Computed values

## one I atom in Ir(111) (substitutional site, top surface layer), I relaxes off the site
BEEF-vdW on rescaled rev-vdW-DF2 geometries results
remark: the same calculation in rev-vdW-DF2 missed its lab check on pure metals; metastable, as the impurity lies lower away from the site
substitution energy (I taken from gaseous HI minus ½ H2, Ir returned to solid Ir): -0.28 eV
segregation energy (from the like site 4.4 Å deep, negative if this site is favored): -4.67 eV

## Ti-doped t-HfO2 (P42/nmc, 18.8% Ti on cation sites), stress-free, one quasi-random Hf26Ti6O64 cell
r2SCAN+rVV10 results
remark: this method missed its lab check; the tetragonal cell is distorted, and is tetragonal only on average
energy relative to the polar Pca21 phase: 29.0 meV per formula unit

## Pd2Si in P-62m, stoichiometric crystal
r2SCAN + transition-state theory with r2SCAN vibrations results
remark: this method missed its lab check on diffusion in compounds; a lower path may exist; may depend on the cell's size; the crystal distorts easily, so it may depend on the cell
Arrhenius activation energy at 300 °C of the net-transport (not tracer) diffusivity of whole formula units (in the basal plane): 3.07 eV
activation volume of the net-transport (not tracer) diffusivity of whole formula units (in the basal plane): 1.51 atomic volumes

## orthorhombic Pca2_1 ZrO2 with Al and Ga on 3.12% and 3.12% of the cation sites and compensating V_O on 1.56% of the O sites, stress-free, one quasi-random Zr30AlGaO63 cell, uniform polarization reversal with the polar and spacer layers swapping roles
r2SCAN+rVV10 results
mean travel of the anions relative to the cations: 0.437 Å
effective charge of an anion over its travel: -1.98 e

## two-atom system of uncharged Rh and Pb in free space, lowest electronic state found, relative to the separate atoms
scalar-relativistic r2SCAN results
remark: not checked against measurements; lacks spin-orbit coupling, which matters here
interaction energy (1.1 Å apart): 198.9 eV
interaction energy (1.2 Å apart): 129.6 eV
interaction energy (1.3 Å apart): 84.78 eV
interaction energy (1.4 Å apart): 54.63 eV
interaction energy (1.5 Å apart): 34.27 eV
interaction energy (1.6 Å apart): 20.86 eV

## clean Ru(0001), reaction Ru(EtCp)2 → C14H17Ru* + H* (by C-H scission; Ru(EtCp)2 = bis(ethylcyclopentadienyl)ruthenium) at a full inhibitor layer of HCOOH (bound by HCOOH → CHO2* + ½ H2; 7.6 per nm²), less one molecule per cell,, 1.57 nm² cell, gas at 10 Pa
transition-state theory on optB88-vdW//r2SCAN+rVV10 results
remark: not checked against measurements; an unconfirmed saddle; with estimated vibrations
Arrhenius activation energy of the reaction from the adsorbed state (250 °C): 1.37 eV
log10 of the rate constant of the reaction from the adsorbed state in s⁻¹ (250 °C): -0.4
log10 of the reverse rate constant in s⁻¹ (250 °C): 12.7
log10 of the reaction probability per collision (250 °C): -10.3

## p(2×2) asymmetric-dimer reconstruction of clean Si(100), F atom (in C4F6, which has no bond to the surface; bonded to C; F-C 1.35 Å; one of 4 alike) of reacted octafluorocyclobutane (split into C4F6 (with no bond to the surface) and 2 × F (on Si)), coverage 0.85 per nm²
r2SCAN ΔSCF on r2SCAN+rVV10 geometries results
remark: not checked against measurements; other products may be lower
core-level F 1s binding-energy shift (relative to F bonded to C in gaseous C4F8): -1.60 eV
initial-state part of the F 1s shift (relative to F bonded to C in gaseous C4F8): -0.47 eV
final-state (screening) part of the F 1s shift (relative to F bonded to C in gaseous C4F8): -1.13 eV

## two-atom system of uncharged Nb and Pd in free space, lowest electronic state found, relative to the separate atoms
scalar-relativistic LDA results
remark: not checked against measurements
interaction energy (1.3 Å apart): 41.06 eV
interaction energy (1.4 Å apart): 23.43 eV
interaction energy (1.5 Å apart): 12.42 eV
interaction energy (1.6 Å apart): 5.602 eV
interaction energy (1.8 Å apart): -1.088 eV
interaction energy (2 Å apart): -3.384 eV

## Ti interstitial within a freestanding 2H-WSe2 monolayer
HSE06 hybrid DFT results
remark: the same atoms are lower as another defect; not checked against measurements
formation energy when neutral (from hcp Ti): 3.15 eV

## β-Si3N4, defect pair of germanium incorporated on the silicon sublattice and a nitrogen monovacancy, charge 0, spin 1/2, on the N site with 3 Si at a mean 1.73 Å, about Cs symmetry, nucleus: N with 2 Si at 1.72 Å and 1 Ge at 1.95 Å, 3.02 Å from the atom with the most spin
r2SCAN on HSE06 geometries results
remark: in a test radical the isotropic part was over 25% off the all-electron value
isotropic ¹⁴N hyperfine coupling a: 19.0 MHz
axial ¹⁴N hyperfine coupling b (A∥ = a + 2b): 2.00 MHz

## surface reaction AlH2Cl* → AlHCl* + H* on the Al-terminated γ-TiAl(110) surface
RPBE//rev-vdW-DF2 results
energy of the transition state relative to the gas-phase reactant: -1.44 eV

## β-ZrF4(100) decorated with a single ZrF4 unit, reaction Zr* + F* + CH4(g) → Zr(CH3)* + HF(g) at the added Zr atom (originally bonded to 6 F), 1.54 nm² cell
HSE06-D3(BJ)//r2SCAN+rVV10 results
remark: not checked against measurements
reaction energy of the ligand's uptake: 2.24 eV

## non-crystalline Ga2O3, O atom (of a hydroxyl; neighbours Ga at 1.88 Å (which has 5 O), Ga at 1.92 Å (5 O); H at 1.012 Å; 1.01 Å from the defect) at interstitial H (charge -1; as a hydroxyl; nearest metals Ga at 2.0 Å, Ga at 2.5 Å, Ga at 2.5 Å, Ga at 3.1 Å and Ga at 3.7 Å)
r2SCAN meta-GGA results
remark: not checked against measurements; a learned potential made the glass; metals trap two of the electrons, and in HSE06 such forms are almost never as stable as charge +1; without the cell's charged background, about 0.2 eV higher per unit of positive charge; with the core hole its sign may differ
initial-state O 1s binding-energy shift (relative to its element's mean in the defect-free film): -0.22 eV
initial-state O 1s binding-energy shift (relative to the same atom without the defect): 0.42 eV

## gas-phase reaction e + LuBr → Br⁺ + Lu + 2e
r2SCAN-D4//ωB97X-D3(BJ) results
remark: not checked against measurements; includes a large, rough spin-orbit shift; an atom's spin-orbit lowering may be too small
thermochemical threshold energy at 0 K: 16.60 eV

## a-Al2O3 (7.2 OH/nm²), reaction OH* + CF3C2H4SH → C3H4F3S* + H2O, 1.11 nm² cell
ωB97M-V//r2SCAN+rVV10 results
remark: not checked against measurements; one patch of a glass that a learned potential made; the slab has a lower form
reaction energy (from the separated reactants to the adsorbed products): -0.97 eV
reaction energy (from the separated reactants to the separated products): -0.04 eV
desorption energy of the gaseous product: 0.93 eV

## gas-phase ligand exchange Si(CH3)3(N(CH3)2) + BH3 → SiH(CH3)3 + BH2N(CH3)2
CCSD(T)//ωB97X-D3(BJ) results
remark: not checked against measurements
reaction enthalpy at 298 K: -109.7 kJ/mol

## non-crystalline In2O3, O atom (neighbours In at 2.14 Å (which has 5 O), In at 2.16 Å (5 O), In at 2.18 Å (6 O), In at 2.24 Å (5 O)), defect-free, quenched sample 1
r2SCAN ΔSCF results
remark: not checked against measurements; a learned potential made the glass
core-level O 1s binding-energy shift (relative to its element's mean in the defect-free film): 0.35 eV

## Σ57 (227)[1-10] symmetric tilt grain boundary in fcc Al
r2SCAN meta-GGA results
remark: not checked against measurements
work of separation to the crystal's plain, relaxed faces: 1.75 J/m²
work of cleaving the perfect crystal on the boundary's planes: 2.22 J/m²

## amorphous InGaZnO4 cooled from the melt at 270 K/ps, O atom (bonded to 4 In; to 3 In without the defect; 2.60 Å from the defect) at interstitial H (charge -1; as H on metal; nearest metals In at 1.8 Å, In at 1.9 Å, In at 2.6 Å, Zn at 3.2 Å and In at 3.6 Å)
r2SCAN meta-GGA results
remark: such values missed their lab check; a learned potential made the glass; usually not the lowest form at this charge
quadrupole coupling C_Q of ¹⁷O: 1.57 MHz
field-gradient asymmetry η: 0.52

## a-HfO2/a-In3GaZn2O8 stack, O atom (bonded to 1 Ga at 1.84 Å and 2 In at 2.12 to 2.21 Å; 5.7 Å into the amorphous In3GaZn2O8 from the interface) in a stack
r2SCAN ΔSCF on HSE06 geometries results
remark: atoms' shifts narrowly missed their lab check; one small model of the interface
core-level O 1s binding-energy shift (relative to the mean line inside the amorphous In3GaZn2O8): 0.08 eV

## atomic nitrogen adsorbed on rhodium (111) with CN preadsorbed at 2.0 per nm², 1.01 nm² cell
rev-vdW-DF2 results
remark: this method missed its lab check on clean surfaces
formation energy (against NH3(g) and H2(g)): 0.42 eV
change in adsorption energy from the clean surface (positive if weaker): 0.07 eV

## InAg2Mg in No. 225, (111) top surface, current along [10-1], single crystal with fully diffuse surfaces
r2SCAN + a Boltzmann size-effect model results
remark: not checked against measurements; its bulk resistivity comes from a calculation that missed its lab check; the lattice has imaginary phonons at 295 K in one or more functionals
square-wire resistivity at 295 K (5 nm wide): 33.0 μΩ cm
square-wire resistivity at 295 K (10 nm wide): 19.5 μΩ cm
square-wire resistivity at 295 K (20 nm wide): 12.6 μΩ cm

## TaC in Fm-3m, interstitial Au
PBEsol on r2SCAN geometries results
remark: not checked against measurements; it pushes an atom of C off its site
solution energy (against bulk Au): 10.14 eV

## gaseous SnH3(OH)⁺, doublet, cation of: trihydrido(hydroxo)tin
ωB97X-D3(BJ) results
Sn-H distance (center to ligand): 1.679 Å
Sn-O distance: 2.245 Å
smallest H-Sn-H angle: 119 degrees
largest H-Sn-H angle: 120 degrees
smallest H-Sn-O angle: 91 degrees
largest H-Sn-O angle: 99 degrees